LDA gives the (010) InGaBP$_3$ surface (Cm) (3.7 Å thick film) a theoretical VBM–CBM gap of 1.66 eV.
MS-B86bl predicts that neutral H in an interstitial position in potassium ruthenium bromide (K$_2$RuBr$_6$) (C2/m) (36-atom cell, chemical potentials of the pure elements) (remark: doubtful: it includes the strain energy of another functional's geometry) has an energy of formation of 0.36 eV.
LDA predicts that the (110) intermetallic Ba$_2$SrMg surface (P4mm) (6.0 Å thick film) has a theoretical VBM–CBM gap of 0.00 eV.
r2SCAN gives a neutral Al vacancy defect in indium gallium aluminum phosphide (In$_2$GaAlP$_4$) (Pc) (32-atom cell, chemical potentials of the pure elements) (remark: doubtful: a label or description may not fit the structure that was computed) an energy of formation of 4.16 eV.
HISS+SOC gives the (110) Sr$_2$OTe surface (Cmcm) (12.2 Å thick film) a theoretical VBM–CBM gap of 2.59 eV.
r2SCAN predicts that the (110) intermetallic Au$_2$Cu$_3$ surface (Immm) (8.6 Å thick film) has a theoretical VBM–CBM gap of 0.00 eV.
LDA gives Cd replacing Al in purple plague (AuAl$_2$) (substitution level 1/16) an average DOS within approximately ±0.4 eV of the Fermi level of 0.301 states/eV per atom.
HSE06 gives a neutral La vacancy in LaRhGa (P4/nmm) (24-atom cell, from the pure elements) (remark: doubtful: it includes the strain energy of another functional's geometry) an energy of formation of 3.14 eV.
PBEsol gives Y$_4$HfC$_3$N$_2$ (Cm) a volume of 14.4 Å³/atom.
r2SCAN gives intermetallic Zr$_2$Rh$_{25}$ (Immm) (near pair) an average DOS within approximately ±0.4 eV of the Fermi level of 1.193 states/eV per atom.
SCAN+rVV10 gives Cu substituting for Pt in a sheet of PtPdTe3S (1 in 4) (remark: doubtful: the cell isn't fully relaxed) a substitutional energy of 1.60 eV.
PBEsol gives intermetallic SrCa$_2$Au (P4mm) a C13 of 18.18 GPa, a C33 of 33.64 GPa, a C44 of 14.73 GPa, a Voigt-Reuss-Hill Poisson ratio ν$_{VRH}$ of 0.289, a longitudinal sound velocity v$_l$ (polycrystalline) of 3.081 km s⁻¹ and a transverse sound velocity v$_t$ of the polycrystalline aggregate of 1.678 km s⁻¹.
N12 predicts that a film with its surfaces parallel to the (11$\bar{2}$0) planes of intermetallic LaIrZn (≈11 Å thick, Ir → Pt substitution at the outermost Ir sites) has a workfunction of 3.06 eV.
PBEsol predicts that a neutral Al-on-Ga antisite (next to 4 N) in Ga2Al4N5As (Cm) (24-atom cell, from the pure elements) has an energy of formation of -1.61 eV.
HSE06 gives Nb replacing Ta in tantalum tungsten nitride (TaWN) (P4/nmm) (substitution level 1/8) an average DOS within approximately ±0.4 eV of the Fermi level of 0.209 states/eV per atom.
r2SCAN gives a (100) slab of rubidium silver mercury telluride (RbAgHgTe$_2$) (C2/m) (20.6 Å thick film) a mean distance to the closest neighbouring atom of 2.953 Å, a film thickness measured between the outermost atomic centers of 18.31 Å and a minimum interatomic distance of 2.751 Å.
TASK gives a neutral Al-on-Pt antisite in TaPtAl (F-43m) (24-atom cell) a net spin magnetic moment per cell of 2.995 μB and a highest spin magnetic moment among all atomic sites of 0.552 μB.
HISS gives a (100) slab of calcium zirconium oxide (Ca$_2$ZrO$_4$) (Pbam) (14.2 Å thick film) a theoretical minimum direct energy gap of 4.426 eV.
DSH predicts that Ti replacing vanadium in rubidium vanadium manganese fluoride (Rb$_2$VMnF$_6$) (Fm$\bar{3}$m) (substitution level 1/4) (remark: doubtful) has a theoretical width of the largest electronic gap close to E$_F$ of 3.924 eV and a theoretical energy gap between occupied and unoccupied states of 3.924 eV.
r2SCAN gives a neutral Bi vacancy defect in intermetallic La$_2$Pd$_2$Bi (P4/mbm) (30-atom simulation cell) a largest atomic shift in the host crystal of 0.132 Å.
SevenNet-l3i5 (machine-learned potential) predicts that lanthanum indium gallium oxide (La$_4$In$_3$GaO$_{12}$) (P$\bar{1}$) has a volume of 14.0 Å³/atom.
PBEsol+DMFT predicts that intermetallic Nb$_5$Co (P4/mmm) has a theoretical VBM–CBM gap of 0.00 eV.
r2SCAN predicts that intermetallic TaW$_6$ (R$\bar{3}$) has an average DOS within approximately ±0.2 eV of the Fermi level of 0.342 states/eV per atom.
PBEsol predicts that a (001) slab of calcium vanadium nitride (Ca$_3$VN$_3$) (Cmcm) (10.0 Å thick film) has an E$_{vac}$ − E$_{CBM}$ of 2.44 eV.
PET-MAD-S 1.6 (machine-learned potential) predicts that calcium magnesium zinc nitride (CaMg$_2$ZnN) (P4/mmm) (remark: doubtful: the cell and its end members may not have kept one structure) has a mixing enthalpy with respect to Pm$\bar{3}$m Ca$_3$ZnN and Pm$\bar{3}$m Mg$_3$ZnN of -2.272 meV/atom.
r2SCAN gives yttrium scandium bismuth telluride (Y$_3$ScBiTe$_3$) (Amm2) a B$_0$ of 63 GPa.
HSE06 gives Mo replacing vanadium in L10 VIr (substitution level 1/16) a substitutional energy of 0.36 eV.
AM05 gives intermetallic TaMoCo$_5$Pt (Amm2) (remark: doubtful: it includes the strain energy of another functional's geometry) an E$_{form}$ of -0.25 eV per atom.
HSE06 gives a film with its surfaces parallel to the (010) planes of hafnium oxide (Hf$_4$O) (≈14 Å thick, Hf → Ti substitution at the outermost Hf sites) (remark: doubtful) a workfunction of 2.99 eV.
r2SCAN predicts that the (010) intermetallic Ir$_5$Pt surface (Cmmm) (17.3 Å thick film) has a mean distance to the closest neighbouring atom of 2.679 Å, a film thickness measured between the outermost atomic centers of 15.33 Å and a minimum interatomic distance of 2.660 Å.
r2SCAN predicts that a (100) slab of yttrium boride (YB) (Cmcm) (3.5 Å thick film) has a workfunction of 2.68 eV.
r2SCAN predicts that Mg replacing Al (site 3 of 3) in Ga$_5$Al$_3$N$_6$P$_2$ (Cm) (substitution level 1/6) has a unit cell dimension a of 12.57 Å, a unit-cell edge length b of 3.279 Å, a unit-cell edge length c of 11.66 Å, an average distance from the dopant site to its 3 nearest neighbors of 2.081 Å and a lattice volume change on a per-atom basis of 0.566 %.